DFT results

| compound | system | theory | remark | result |
|---|---|---|---|---|
| H-terminated Si(001)-(2×1) | band of the twist of SiH2 bonded to two Si (2 modes per cell) at the reacting site before the step H* + H* → H2(g) (with both atoms from the first of two neighbouring top atoms that aren't dimerised (SiH-H and SiH-H); each site atom also has an outer H), cell area 2.4 nm² | PBEsol | - | intensity-weighted band centre (harmonic) 577 cm-1 |
| 4H-CSi | Si-on-C antisite defect, 4H polytype, charge +1, nearly C3v symmetry, local vibrational mode: the only one, in a phonon gap | RPBE at r²SCAN's lattice | its lab check passed, but had no case like this; may depend on the cell's size and k-points | harmonic wavenumber 657 cm-1 |
| α-cristobalite SiO2(101) with 4.9 single silanols per nm² | band of the symmetric C-H stretch of CH3 bonded to N (2 modes per cell) at the reacting site after the step O-H* + Mo(NtBu)2(NMe2)2 → O-Mo(NtBu)2(NMe2)* + HNMe2, 1.6 nm² cell | rev-vdW-DF2 | such values missed their lab check in r2SCAN+rVV10; the product may have lower forms | intensity-weighted band centre (harmonic) 2882 cm-1 |
| β-Si₃N₄(0001) covered with NH₂ (6.0 nm⁻²) and NH (6.0 nm⁻²) | band of the N-H stretch of weakly hydrogen-bonded NH2 bonded to Hf and Si (the lower in wavenumber of 2 such; one mode per cell) at the reacting site after the step N-HfCl3* + NH3 → N-HfCl2(NH2)* + HCl (earlier: HfCl4 binds at N-H and loses Cl as HCl), cell area 1.5 nm² | PBEsol | such values missed their lab check in r2SCAN+rVV10; the product may have lower forms | harmonic wavenumber 3227 cm-1 |
| amorphous HfO₂ slab bearing 6.7 OH per square nanometer of surface | band of the bend of OH bonded to Hf (mixed with the bend of OH bonded to two Hf; the higher in wavenumber of 2 such; one mode per cell), cell area 1.2 nm² | PBEsol | such values missed their lab check in r2SCAN+rVV10; one small patch, and a learned potential made the glass | harmonic wavenumber 832 cm-1 |
| hydroxylated α-Al₂O₃(0001) (15.3 bridging OH/nm²) | band of the rock of CH3 bonded to Si (mixed with the antisymmetric Si-C stretch of CH3 bonded to Si; the lower in wavenumber of 2 such; one mode per cell) at the reacting site after the step O-H* + SiMe2(NMe2)2 → O-SiMe2(NMe2)* + HNMe2, cell area 1.4 nm² | rev-vdW-DF2 | such values missed their lab check in r2SCAN+rVV10; the product may have lower forms | harmonic wavenumber 651 cm-1 |